We ran SCAN on Sn2TeSe4S2 in C2 (remark: doubtful: it includes the strain energy of another functional's geometry) and found that its mixing energy relative to Sn<sub>2</sub>TeS<sub>6</sub> and Sn<sub>2</sub>TeSe<sub>6</sub> in the P-31m structure is 2.766 meV atom⁻¹.